DFT results

Within r2SCAN on HSE06 geometries, Y on the Hf site next to Sr on the Hf site in ordered Hf0.5Zr0.5O2 in Pc (polar orthorhombic phase, Hf and Zr in alternate (001) planes, charge 0, spin 1/2, about C1 symmetry, nucleus: O with 2 Zr at 2.11 to 2.13 Å, 1 O at 2.30 Å and 1 Sr at 2.45 Å, with the most spin) (remark: a lower, rearranged state exists; in a test radical the isotropic part was over 25% off the all-electron value) is found to have an isotropic ¹⁷O hyperfine coupling a of -84.7 MHz and an axial ¹⁷O hyperfine coupling b (A∥ = a + 2b) of -96.8 MHz. Within PBEsol on HSE06 geometries, Ta on the Hf site next to Mg on the Hf site in polar orthorhombic hafnium oxide in Pca21 (charge 0, spin 1/2, about C1 symmetry, nucleus: O with 2 Hf at 1.99 to 2.08 Å and 1 Mg at 2.14 Å, 2.66 Å from the atom with the most spin) (remark: this charge is never the stable one; the electron may be partly the host's own) is found to have an isotropic ¹⁷O hyperfine coupling a of -5.50 MHz, an axial ¹⁷O hyperfine coupling b (A∥ = a + 2b) of -14.6 MHz, a quadrupole coupling eQVzz/h of ¹⁷O of -0.31 MHz and a net spin on the atom (in its Voronoi cell) of 0.094 electrons.